First-principles data

interstitial H near the interface of amorphous HfO2 on amorphous InGaZnO4, 1.8 Å into the amorphous HfO2 from interface 1, bonded to 1 O at charge +1, bonded to 1 In + 1 Zn at charge -1 by r2SCAN (remark: one site in one model; shallow levels aren't counted) => lowest-formation-energy charge state across the whole amorphous InGaZnO$_4$ band gap 1 e
Si(100)-(2×1), with one OH and one H on each dimer, and every OH on the same side of the row, band of the Si-H stretch of SiH bonded to three Si (one mode per cell) at the reacting site before the step O-H* + HfCl4 → O-HfCl3* + HCl, 1.2 nm² cell by r²SCAN+rVV10 (remark: not checked against measurements; this method's intensities are noisy on Si and Ge, and weak ones by twofold or more) => I$_{IR}$ per cell (E ⊥ surface) 20 km/mol
gaseous Ir(MeCp), name: (methylcyclopentadienyl)iridium by ωB97M-V//ωB97X-D3(BJ) (remark: the singlet is spin-contaminated, so the true gap is probably about twice this) => singlet–triplet electronic energy gap (E$_S$ − E$_T$) 0.23 eV
SiO$_2$(101) (α-cristobalite, single SiOH: 4.9 nm⁻²), C atom (in C6H18HfN3; bonded to 3 H and N; one of 2 alike) of the adsorbed product of the step O-Hf(NEtMe)3* + NH3 → O-Hf(NH2)(NEtMe)2* + HNEtMe (earlier: Hf(NEtMe)4 binds at O-H and loses NEtMe as HNEtMe), coverage = 0.61/nm2 by r²SCAN ΔSCF on r²SCAN+rVV10 geometries (remark: its lab check passed, but had no case like this; the product may have lower forms) => C 1s core ionization energy (relative to the vacuum level of the surface with no adsorbate, calibrated using one experimental peak) 290.75 eV
wurtzite gallium nitride (space group P6$_3$mc), hydrogen–fluorine complex ($\mathrm{H_{i}}$–$\mathrm{F_{N}}$), charge +1, C1 symmetry, local vibrational mode: the highest of 4 by PBEsol at r²SCAN's lattice => harmonic vibrational frequency (72-site supercell, single k-point) 1846 cm⁻¹
gas-phase dissociative ionization e⁻ + InMe2Et → InMe2⁺ + C2H5 + 2 e⁻ by r²SCAN-D4//ωB97X-D3(BJ) (remark: not checked against measurements) => minimum energy thermochemically required for the reaction at 0 K 8.06 eV
4H-silicon carbide, hydrogen–hydrogen complex ($\mathrm{H_{i}}$–$\mathrm{H_{i}}$), net spin moment: 1 μB for charge -1, 0 μB for charge -2 by r2SCAN (remark: one charge is never the lowest (negative U); the pair isn't bound at some charges; other motions may carry the capture; the carrier moves to other atoms on the way, and a lower barrier may exist; such barriers missed their lab check, and real ones can be far lower) => non-radiative hole-capture barrier by Marcus theory, starting from charge state -2 0.18 eV
TiSi2 (space group Fddd), C54 structure, axes b < a < c, in tension along [011], other stresses relaxed by r2SCAN (remark: past the first instability in r2SCAN) => transverse strain ε$_⊥$ orthogonal to [100] and the load under an applied tensile strain of 12.5% -3.3 %, transverse strain ε$_⊥$ orthogonal to [100] and the load under an applied tensile strain of 15% -3.8 %, transverse strain ε$_⊥$ orthogonal to [100] and the load under an applied tensile strain of 17.5% -4.4 %, transverse strain ε$_⊥$ orthogonal to [100] and the load under an applied tensile strain of 20% -4.9 %
Ca-Hf co-doped wurtzite AlN with 8.33% Ca and 8.33% Hf on the cation sites, (0001) layer biaxially strained by +2%, one Al$_{40}$Ca$_4$Hf$_4$N$_{48}$ quasirandom cell, no configurational averaging by r²SCAN+rVV10 => average Born effective charge of Al perpendicular to the c axis 2.58 e, mean Z*$_∥$(Al), parallel to c 2.75 e, average Born effective charge of Ca perpendicular to the c axis 2.12 e, mean Z*$_∥$(Ca), parallel to c 2.33 e, average Born effective charge of Hf perpendicular to the c axis 3.53 e, mean Z*$_∥$(Hf), parallel to c 4.20 e
α-Al2O3 (space group R-3c), C on Al's site next to N on O's site, charge -1, spin 1/2, about C1 symmetry, nucleus: Al with 6 O at 1.75 to 2.13 Å, 3.12 Å from the atom with the most spin by HSE06 (remark: this charge is never the stable one; the sign means little, as η is near 1) => aluminum-27 nuclear quadrupole coupling eQV_zz/h -8.07 MHz, EFG asymmetry parameter η 0.95
gas-phase dissociative ionization e⁻ + Ru(allyl)Br(CO) → Ru(allyl)(CO) + Br⁺ + 2 e⁻ by PBE0-D3(BJ)//ωB97X-D3(BJ) (remark: not checked against measurements) => minimum energy thermochemically required for the reaction at 0 K 15.22 eV
reaction Mo((CH3)3CNH2)((CH3)3CN)N* → Mo((CH3)3CN)N* + (CH3)3CNH2* on Mo/N-terminated β-Mo2N(001) by harmonic transition-state theory on r²SCAN+rVV10//rev-vdW-DF2 (remark: the same calculation in rev-vdW-DF2 missed its lab check on barriers) => lg(k$_{fwd}$/s⁻¹) at 200 °C 2.5, lg(k$_{fwd}$/s⁻¹) at 300 °C 4.5, lg(k$_{fwd}$/s⁻¹) at 400 °C 5.9